DFT results

| Compound | Space group | Method | Formation energy [eV/atom] |
|---|---|---|---|
| KRb2Bi | F-43m | PET-MAD-S 1.6 (machine-learned potential) | -0.5 |